Computed values

1. Te_Si at the MoSi2(110)/Si(001) interface, 1.12×10¹⁴/cm²: r2SCAN meta-GGA (remark: an idealized interface; this method failed its lab check) E(Si site, interior of Si) − E(main interface site) 2.04 eV, ΔE (substituting for Si in Si atomic layer 7, with respect to the main interfacial site) 1.80 eV, relative energy (Si site in the 3rd Si atomic layer vs. main interface site) 0.00 eV, substitutional impurity energy in the first atomic plane of silicon, referenced to the principal interfacial site 0.25 eV, energy change on moving the impurity from the main interface site to the Si site in the bulk of MoSi2 3.10 eV
2. B substituting for Ge or Si at the Ge/Si(111) heterointerface, 1.95×10¹⁴/cm²: r2SCAN meta-GGA energy at the substitutional site in the second Ge atomic layer relative to the main interface site 0.03 eV, E(Ge site, interior of Ge) − E(main interface site) -0.11 eV